Relaxed structures from a DFT study of these cases:
- bulk tetragonal (P4mm) BaTiO3; stress-free
- bulk cubic perovskite SrRuO3; stress-free
- bulk cubic perovskite SrVO3; stress-free
- a shorted capacitor of tetragonal (P4mm) BaTiO3 (001) on SrO-ended SrRuO3(001) and under SrO-ended SrVO3(001); 17 cation planes thick, ending in TiO2, cubic perovskite SrRuO3 and cubic perovskite SrVO3 strained to fit the film, abrupt single-domain model

They can include metastable forms, forms that only their symmetry keeps from distorting, and reference structures, such as a clean host or a free molecule. Many lattices were held, and may come from another functional. Learned potentials proposed many of the starting structures, and made any amorphous part.

A periodic stack of film and electrode (8 Ba, 46 O, 3 Ru, 8 Sr, 9 Ti and 3 V atoms), relaxed in r2SCAN+rVV10 with its third lattice vector free:
77
Lattice="3.9652 0 0 0 3.9652 0 1.9826 1.9826 61.4037" pbc="T T T"
O 1.983 1.983 0.035
Ti 1.983 1.983 1.888
O 3.965 1.983 2.01
O 1.983 3.965 2.01
Ba 3.965 3.965 3.972
O 1.983 1.983 4.077
Ti 1.983 1.983 5.928
O 3.965 1.983 6.053
O 1.983 3.965 6.053
Ba 3.965 3.965 8.018
O 1.983 1.983 8.124
Ti 1.983 1.983 9.976
O 3.965 1.983 10.1
O 1.983 3.965 10.1
Ba 3.965 3.965 12.066
O 1.983 1.983 12.172
Ti 1.983 1.983 14.024
O 3.965 1.983 14.148
O 1.983 3.965 14.148
Ba 3.965 3.965 16.112
O 1.983 1.983 16.218
Ti 1.983 1.983 18.069
O 3.965 1.983 18.193
O 1.983 3.965 18.193
Ba 3.965 3.965 20.159
O 1.983 1.983 20.264
Ti 1.983 1.983 22.116
O 3.965 1.983 22.24
O 1.983 3.965 22.24
Ba 3.965 3.965 24.205
O 1.983 1.983 24.313
Ti 1.983 1.983 26.167
O 3.965 1.983 26.29
O 1.983 3.965 26.29
Ba 3.965 3.965 28.245
O 1.983 1.983 28.356
Ti 1.983 1.983 30.223
O 3.965 1.983 30.363
O 1.983 3.965 30.363
Sr 3.965 3.965 32.166
O 1.983 1.983 32.274
V 1.983 1.983 34.08
O 3.965 1.983 34.114
O 1.983 3.965 34.114
Sr 3.965 3.965 35.932
O 1.983 1.983 35.958
V 1.983 1.983 37.831
O 3.965 1.983 37.837
O 1.983 3.965 37.837
O 1.983 1.983 39.718
Sr 3.965 3.965 39.677
V 1.983 1.983 41.589
O 3.965 1.983 41.556
O 1.983 3.965 41.556
Sr 3.965 3.965 43.267
O 1.983 1.983 43.441
O 3.965 3.965 45.636
Sr 1.983 1.983 45.959
Ru 3.965 3.965 47.644
O 3.965 1.983 47.657
O 1.983 3.965 47.657
O 3.965 3.965 49.63
Sr 1.983 1.983 49.666
O 3.965 1.983 51.575
O 1.983 3.965 51.575
Ru 3.965 3.965 51.564
Sr 1.983 1.983 53.491
O 3.965 3.965 53.512
O 3.965 1.983 55.516
O 1.983 3.965 55.516
Ru 3.965 3.965 55.456
Sr 1.983 1.983 57.344
O 3.965 3.965 57.455
Ti 3.965 3.965 59.273
O 3.965 1.983 59.359
O 1.983 3.965 59.359
Ba 1.983 1.983 61.325

A periodic stack of film and electrode (8 Ba, 46 O, 3 Ru, 8 Sr, 9 Ti and 3 V atoms), relaxed in r2SCAN+rVV10 with its third lattice vector free:
77
Lattice="3.9652 0 0 0 3.9652 0 1.9826 1.9826 61.4163" pbc="T T T"
O 3.965 1.983 1.947
O 1.983 3.965 1.947
Ti 1.983 1.983 2.068
O 1.983 1.983 3.923
Ba 3.965 3.965 4.029
O 3.965 1.983 5.991
O 1.983 3.965 5.991
Ti 1.983 1.983 6.114
O 1.983 1.983 7.966
Ba 3.965 3.965 8.069
O 3.965 1.983 10.033
O 1.983 3.965 10.033
Ti 1.983 1.983 10.155
O 1.983 1.983 12.008
Ba 3.965 3.965 12.112
O 3.965 1.983 14.077
O 1.983 3.965 14.077
Ti 1.983 1.983 14.2
O 1.983 1.983 16.052
Ba 3.965 3.965 16.156
O 3.965 1.983 18.121
O 1.983 3.965 18.121
Ti 1.983 1.983 18.244
O 1.983 1.983 20.096
Ba 3.965 3.965 20.2
O 3.965 1.983 22.163
O 1.983 3.965 22.163
Ti 1.983 1.983 22.286
O 1.983 1.983 24.138
Ba 3.965 3.965 24.243
O 3.965 1.983 26.205
O 1.983 3.965 26.205
Ti 1.983 1.983 26.326
O 1.983 1.983 28.18
Ba 3.965 3.965 28.291
Ti 1.983 1.983 30.342
O 3.965 1.983 30.258
O 1.983 3.965 30.258
O 1.983 1.983 32.162
Sr 3.965 3.965 32.274
O 3.965 1.983 34.105
O 1.983 3.965 34.105
Ru 1.983 1.983 34.164
O 1.983 1.983 36.113
Sr 3.965 3.965 36.135
Ru 1.983 1.983 38.068
O 3.965 1.983 38.056
O 1.983 3.965 38.056
O 1.983 1.983 40.008
Sr 3.965 3.965 39.971
Ru 1.983 1.983 42.001
O 3.965 1.983 41.989
O 1.983 3.965 41.989
Sr 3.965 3.965 43.692
O 1.983 1.983 44.014
O 3.965 3.965 46.219
Sr 1.983 1.983 46.388
O 3.965 1.983 48.105
O 1.983 3.965 48.105
V 3.965 3.965 48.072
O 3.965 3.965 49.943
Sr 1.983 1.983 49.984
O 3.965 1.983 51.826
O 1.983 3.965 51.826
V 3.965 3.965 51.832
Sr 1.983 1.983 53.729
O 3.965 3.965 53.702
O 3.965 1.983 55.545
O 1.983 3.965 55.545
V 3.965 3.965 55.578
O 3.965 3.965 57.384
Sr 1.983 1.983 57.49
O 3.965 1.983 59.294
O 1.983 3.965 59.294
Ti 3.965 3.965 59.433
O 3.965 3.965 61.301
Ba 1.983 1.983 61.409
